Calculated properties

formula; symmetry; system; method; remark; mean radial displacement of the defect's first coordination shell (positive outward) [Å]; maximum displacement of a host atom from its unrelaxed position [Å]
BaCuSn; P-6m2; neutral Ba vacancy, 24-atom cell; r2SCAN; -; 0.029; 0.118
In2B3N5; Cm; neutral N vacancy (site 4 of 5), 30-atom cell; r2SCAN; -; 0.434; 0.435
Sc3ZnO; P63/m; neutral O vacancy, 30-atom cell; r2SCAN; -; 0.021; 0.216
tetragonal magnesium cadmium oxide MgCdO2; I-42d; neutral point defect Vac_O, 32 atoms/cell; HSE06; -; -0.051; 0.307
tetragonal Pt-Au compound PtAu; P4/nmm; neutral point defect Vac_Pt, 36 atoms/cell; r2SCAN; -; -0.056; 0.094
tetragonal scandium palladium antimonide Sc3Pd12Sb; P4/mmm; neutral point defect Vac_Sc (site 1 of 2), 32 atoms/cell; r2SCAN; -; -0.042; 0.127
rhombohedral rubidium chromium selenide RbCrSe2; R3m; neutral point defect Vac_Se (site 2 of 2), 28 atoms/cell; r2SCAN; -; 0.166; 0.166
monoclinic lead cadmium sulfide PbCd3S4; Pm; neutral point defect Cd_Pb, 32 atoms/cell; r2SCAN; -; -0.235; 0.442
rhombohedral Cd4S5Te2Zn3; R3m; neutral point defect Vac_S (site 1 of 5), 42 atoms/cell; r2SCAN; -; -0.437; 0.772
orthorhombic molybdenum iodide MoI3; Pmmn; neutral point defect Vac_I (site 3 of 4), 32 atoms/cell; r2SCAN+rVV10; -; 0.081; 0.230
rhombohedral Cd6S4SeTe; R3; neutral point defect Vac_S (site 1 of 2), 24 atoms/cell; r2SCAN; -; -0.032; 0.719
trigonal zirconium titanium carbide ZrTi5C6; P-3m1; neutral point defect Vac_Ti (site 2 of 3), 48 atoms/cell; r2SCAN; doubtful: the cell's symmetry or starting geometry may have kept it from a lower structure; 0.065; 0.067
trigonal La-Ir-In-Sn compound La3IrIn3Sn2; P31m; neutral point defect Ir_In, 27 atoms/cell; r2SCAN; -; -0.065; 0.264
orthorhombic Rh-Cu-Al compound RhCu2Al4; Cmmm; neutral point defect Al_Rh, 42 atoms/cell; r2SCAN; -; 0.047; 0.135
Mg2Sn2GeO8; C2/m; neutral O vacancy (next to 3 Mg and 1 Sn), 26-atom cell; HSE06; -; 0.012; 0.374
Sc2IrCo3; R-3m; neutral Sc-on-Ir antisite, 24-atom cell; r2SCAN; -; 0.022; 0.088
Sn3Ge5; Cm; neutral Ge vacancy (site 2 of 5), 32-atom cell; r2SCAN; -; -0.277; 0.626
monoclinic titanium iridium oxide Ti2IrO5; C2/m; neutral point defect Vac_Ti (site 1 of 2), 48 atoms/cell; r2SCAN; -; 0.238; 0.492
MnAu3; Fmmm; neutral Mn-on-Au antisite (site 1 of 3), 32-atom cell; PBEsol; -; -0.037; 0.080
rhombohedral MoS3Se7Ta4; R3m; neutral point defect Vac_Se (site 6 of 7), 45 atoms/cell; r2SCAN+D3(BJ); -; 0.264; 0.625
monoclinic Ge2Si7Sn3; Cm; neutral point defect Vac_Si (site 3 of 7), 36 atoms/cell; r2SCAN; -; -0.447; 1.882
tetragonal La-Ir-Pt-Ga compound La2IrPt3Ga4; P-4m2; neutral point defect Vac_La, 30 atoms/cell; r2SCAN; -; -0.024; 0.074
tetragonal Al2CrCuIr2Zr2; P-4m2; neutral point defect Vac_Ir (site 2 of 2), 32 atoms/cell; r2SCAN; -; -0.067; 0.167
tetragonal Sr-Au-Zn-Ga compound Sr2Au3ZnGa4; P-4m2; neutral point defect Vac_Sr, 40 atoms/cell; r2SCAN; -; -0.042; 0.203